DFT results

r²SCAN run on amorphous InGaZnO4 (cooled at 270 K/ps), O atom (bonded to 1 Ga and 3 Zn; to 1 Ga and 2 Zn without the defect; 3.19 Å from the defect) at an O vacancy holding one H (charge +1; as H on metal; the missing O was bonded to 1 In and 2 Zn; nearest metals Zn at 1.8 Å, In at 2.2 Å, Zn at 2.3 Å, In at 2.8 Å and Ga at 3.1 Å) (remark: not checked against measurements; a learned potential made the glass; includes a lasting rearrangement of the glass; without the cell's charged background, about 0.2 eV higher per unit of positive charge; with the core hole its sign may differ) finished: initial-state O 1s binding-energy shift (relative to its element's mean in the defect-free film) = 0.15 eV, initial-state O 1s binding-energy shift (relative to the same atom without the defect) = 0.40 eV